First-principles data

Al-V co-doped m-ZrO2 (P21/c), 9.38 cat% Al and 9.38 cat% V, stress-free, one quasi-random Zr26Al3V3O64 cell
functional: DFT (LDA)
remark: not checked against measurements
pseudocubic short-axis length: 5.041 Å
pseudocubic lattice parameter b_pc, with a_pc ≤ b_pc ≤ c_pc: 5.052 Å
long-axis lattice parameter of the pseudocubic cell: 5.280 Å

bare NiAl(110) surface, C atom (in CH3; bonded to 3 H, and to Al and 2 Ni of the surface) of reacted ZnMe2 (split into CH3Zn (on Al and Ni) and CH3 (on Al and Ni)), coverage 1.08 per nm²
functional: RPBE ΔSCF on r²SCAN+rVV10 geometries
remark: its lab check passed, but had no case like this; other products may be lower
C 1s binding energy (referenced to the Fermi level, calibrated to one measured line): 284.09 eV

SiPh(OMe)3 adsorbed on amorphous SiO2 with 4.1 F per nm², coverage 0.69 per nm², intact
functional: ωB97M-V//r²SCAN+rVV10
remark: not checked against measurements; one small patch, and a learned potential made the glass; the surface is metastable, as it has a lower form
adsorption energy E_ads (negative = exothermic): -0.98 eV

bare monoclinic HfO2(-111), F atom (in C5HF6O2; bonded to C; F-C 1.33 Å; one of 2 alike) of reacted hexafluoroacetylacetone (enol) (split into C5HF6O2 (on Hf) and H (on O)), coverage 0.76 per nm²
functional: r²SCAN ΔSCF on r²SCAN+rVV10 geometries
remark: not checked against measurements; other products may be lower
core-level shift (CLS) of F 1s with respect to F bound to C and 1.34 Å from its heavy neighbour in the free hexafluoroacetylacetone molecule: -0.47 eV
initial-state part of the F 1s shift (relative to F bonded to C in gaseous Hhfac, 1.34 Å from its heavy neighbour): 0.64 eV
final-state (screening) part of the F 1s shift (relative to F bonded to C in gaseous Hhfac, 1.34 Å from its heavy neighbour): -1.11 eV

bare tungsten(110), reaction butanal → C4H7O* + H* (by C-H scission), 1.13 nm² cell
functional: rev-vdW-DF2//r²SCAN+rVV10
remark: not checked against measurements
ΔE_r for forming the adsorbed products from the non-interacting reactants, with the surface annealed: -2.65 eV

NbB2 [P6/mmm], Ru migration by the interstitial mechanism
functional: DFT-r2SCAN
Q_B(Ru, TS) from Bader charge analysis: -0.51 e
transition-state ruthenium magnetic moment: 0.0 Bohr magnetons
defect relaxation volume in the saddle-point configuration: 24.5 Å^3
minimum Ru-B distance at the transition state: 2.04 Å
minimum Ru-Nb distance at the transition state: 2.09 Å

(2×1)-reconstructed Ge(100) surface with each dimer atom capped by a single H, band of the N-C stretch of CH3 bonded to N (mixed with the skeletal bend at Hf bonded to Ge and three N; N-C stretch of CH2 bonded to C and N; the higher in wavenumber of 2 such; one mode per cell) at the reacting site after the step Ge-H* + Hf(NEtMe)4 → Ge-Hf(NEtMe)3* + HNEtMe, 1.3 nm² cell
functional: DFT-PBEsol
remark: not checked against measurements; the product may have lower forms; rough, from few k-points
infrared intensity per cell, sum of the two in-plane polarizations: 20 km/mol

individual Cu ad-atom on Cu(111) whose topmost layer has one in four atoms replaced by Ag
functional: DFT-PBEsol
remark: the same calculation in r2SCAN+rVV10 missed its lab check on metal adatoms; the added element's arrangement is assumed
adsorption energy relative to the free atom (negative = bound): -3.244 eV

decomposition of adsorbed Ru(C2H5)(CO)2 to adsorbed Ru(CO)2 and adsorbed C2H5 on the Ru(10-15) surface
functional: rev-vdW-DF2
remark: this method puts whole depositions too far uphill
reaction energy for separately adsorbed reactants and products: -0.11 eV

porous organosilicate glass (SiCOH) with two methyl groups to three Si (modelled as Si27C18O45H54), one He atom, at one cell's lowest site, centred 2.78 Å from the nearest atom of the undisturbed glass, closest contact He to H 2.80 Å
functional: r²SCAN+rVV10
remark: not checked against measurements; the glass is a bond-switching model
E_sol (vs. free gas, < 0 if bound): -0.02 eV
zero-point energy correction to the solution energy: 0.01 eV

wurtzite GaN with Sc on 25% of the cation sites, (0001) film at +2% biaxial strain, one quasi-random Ga36Sc12N48 cell
functional: DFT-PBEsol
remark: not checked against measurements
c-axis longitudinal acoustic velocity with piezoelectric stiffening: 6.88 km s⁻¹

amorphous form of Ga2O3, Ga atom (neighbours O at 1.82, 1.86 and 1.90 Å; nearest metal Ga at 2.94 Å; 4.78 Å from the defect) with the most spin in its sphere at an O vacancy holding one H (charge 0; as H on metal; the missing O was bonded to 3 Ga; nearest metals Ga at 1.8 Å, Ga at 1.8 Å, Ga at 1.9 Å, Ga at 3.1 Å and Ga at 3.7 Å)
functional: HSE06 on r²SCAN geometries
remark: a learned potential made the glass; this form is never the stable one in HSE06
s-like net spin within the atom's PAW radius: 0.129 electrons
p-electron spin moment of the atom within its PAW sphere: 0.123 electrons
d-orbital spin population in the atom's PAW sphere: 0.010 electrons

reaction ZrH2Cl(g) → ZrH2(g) + Cl(g)
functional: CCSD(T)//ωB97X-D3(BJ)
remark: not checked against measurements; a structure keeps a stray imaginary mode
D_0: 5.40 eV

titanium vacancy in amorphous Ti47N33O20, mean over sites
functional: RPBE on r²SCAN geometries
remark: not checked against measurements; a learned potential made the glass; sites were chosen for an easy hop of the host's atom
activation barrier for an adjacent Ti atom to fill the vacancy: 0.95 eV

low-density amorphous InGaZnO4 (5.53 g/cm³), O atom (bonded to 1 In and 2 Ga; 2.97 Å from the defect) at an O vacancy holding one H (charge +1; as H on metal; the missing O was bonded to 1 In and 2 Ga; nearest metals Ga at 1.7 Å, In at 2.2 Å, Ga at 2.5 Å, Zn at 3.0 Å and Ga at 3.5 Å)
functional: LAK on r²SCAN geometries
remark: such values missed their lab check; a learned potential made the glass
¹⁷O quadrupole coupling constant (C_Q): 3.54 MHz

wurtzite-structure AlN with 33.3% of its cation sites occupied by Lu, (0001) film at +2% biaxial strain, one quasi-random Al32Lu16N48 cell
functional: DFT (LDA)
remark: not checked against measurements
a: 3.356 Å
lattice constant c: 4.922 Å